First-principles data

Formula, Space group, Theory, Result
Ag2Sn3Se8, C2/m, r²SCAN+rVV10, mean net atomic charge of Ag from Bader analysis 0.42 e; mean net atomic charge of Sn from Bader analysis 1.35 e; mean net atomic charge of Se from Bader analysis -0.61 e
TiNi3Zn2, P4/mmm, r2SCAN, mean net atomic charge of Ti from Bader analysis 1.25 e; mean net atomic charge of Ni from Bader analysis -0.56 e; mean net atomic charge of Zn from Bader analysis 0.21 e
ScNiIr2B, P4/mmm, r2SCAN, mean net atomic charge of Sc from Bader analysis 1.71 e; mean net atomic charge of Ni from Bader analysis 0.01 e; mean net atomic charge of Ir from Bader analysis -0.83 e; mean net atomic charge of B from Bader analysis -0.07 e
Sc6Sn2O, P-3m1, r2SCAN, mean net atomic charge of Sc from Bader analysis 1.07 e; mean net atomic charge of Sn from Bader analysis -2.41 e; mean net atomic charge of O from Bader analysis -1.56 e
La3Ni6Rh2Pt, R-3m, r2SCAN, mean net atomic charge of La from Bader analysis 1.35 e; mean net atomic charge of Ni from Bader analysis -0.30 e; mean net atomic charge of Rh from Bader analysis -0.53 e; mean net atomic charge of Pt from Bader analysis -1.21 e
Ra3Re2O9, R-3m, r2SCAN, mean net atomic charge of Ra from Bader analysis 1.67 e; mean net atomic charge of Re from Bader analysis 2.75 e; mean net atomic charge of O from Bader analysis -1.17 e
schuetteite (Hg3O2(SO4)), P3121, r²SCAN+rVV10, mean net atomic charge of Hg from Bader analysis 1.13 e; mean net atomic charge of S from Bader analysis 4.04 e; mean net atomic charge of O from Bader analysis -1.24 e
τ-boride V2Co21B6, -, r2SCAN, mean net atomic charge of V from Bader analysis 1.19 e; mean net atomic charge of Co from Bader analysis 0.02 e; mean net atomic charge of B from Bader analysis -0.46 e
SrMo2(PO4)3, P-1, r²SCAN+U, mean net atomic charge of Sr from Bader analysis 1.73 e; mean net atomic charge of Mo from Bader analysis 2.33 e; mean net atomic charge of P from Bader analysis 3.90 e; mean net atomic charge of O from Bader analysis -1.51 e
MnRhIrGa, F-43m, r2SCAN, mean net atomic charge of Mn from Bader analysis 0.94 e; mean net atomic charge of Rh from Bader analysis -0.56 e; mean net atomic charge of Ir from Bader analysis -1.07 e; mean net atomic charge of Ga from Bader analysis 0.68 e
Li2CoF4, C2/m, r²SCAN+U, mean net atomic charge of Li from Bader analysis 0.92 e; mean net atomic charge of Co from Bader analysis 1.52 e; mean net atomic charge of F from Bader analysis -0.84 e
MgIn6Sn, P4/mmm, r2SCAN, mean net atomic charge of Mg from Bader analysis 1.40 e; mean net atomic charge of In from Bader analysis -0.21 e; mean net atomic charge of Sn from Bader analysis -0.12 e
WMnPt4, P4/mmm, r2SCAN, mean net atomic charge of W from Bader analysis 1.05 e; mean net atomic charge of Mn from Bader analysis 0.99 e; mean net atomic charge of Pt from Bader analysis -0.51 e
CsAgBr2, Cmcm, r²SCAN+rVV10, mean net atomic charge of Cs from Bader analysis 0.84 e; mean net atomic charge of Ag from Bader analysis 0.47 e; mean net atomic charge of Br from Bader analysis -0.66 e
AuGe2, Pnnm, r2SCAN, mean net atomic charge of Au from Bader analysis -0.75 e; mean net atomic charge of Ge from Bader analysis 0.37 e
Rb4PdP2S8, P-1, r²SCAN+rVV10, mean net atomic charge of Rb from Bader analysis 0.83 e; mean net atomic charge of Pd from Bader analysis 0.34 e; mean net atomic charge of P from Bader analysis 1.64 e; mean net atomic charge of S from Bader analysis -0.87 e
YHPo, P-6m2, r2SCAN, mean net atomic charge of Y from Bader analysis 1.81 e; mean net atomic charge of H from Bader analysis -0.68 e; mean net atomic charge of Po from Bader analysis -1.13 e
CaIn6Te10, C2, r²SCAN+rVV10, mean net atomic charge of Ca from Bader analysis 1.49 e; mean net atomic charge of In from Bader analysis 0.79 e; mean net atomic charge of Te from Bader analysis -0.63 e
LaCu3Zn2, Cmmm, r2SCAN, mean net atomic charge of La from Bader analysis 1.42 e; mean net atomic charge of Cu from Bader analysis -0.37 e; mean net atomic charge of Zn from Bader analysis -0.16 e
Ba2RhZn3, Fmmm, r2SCAN, mean net atomic charge of Ba from Bader analysis 1.18 e; mean net atomic charge of Rh from Bader analysis -1.18 e; mean net atomic charge of Zn from Bader analysis -0.39 e
Y2V3O9, P21, r²SCAN+U, mean net atomic charge of Y from Bader analysis 2.25 e; mean net atomic charge of V from Bader analysis 2.20 e; mean net atomic charge of O from Bader analysis -1.23 e
ScRu2Bi, Fm-3m, r2SCAN, mean net atomic charge of Sc from Bader analysis 1.50 e; mean net atomic charge of Ru from Bader analysis -0.83 e; mean net atomic charge of Bi from Bader analysis 0.15 e
Ga27As26N, P1, r2SCAN, mean net atomic charge of Ga from Bader analysis 0.79 e; mean net atomic charge of As from Bader analysis -0.77 e; mean net atomic charge of N from Bader analysis -1.51 e
Ca4RhGe, C2/c, r2SCAN, mean net atomic charge of Ca from Bader analysis 1.22 e; mean net atomic charge of Rh from Bader analysis -2.29 e; mean net atomic charge of Ge from Bader analysis -2.60 e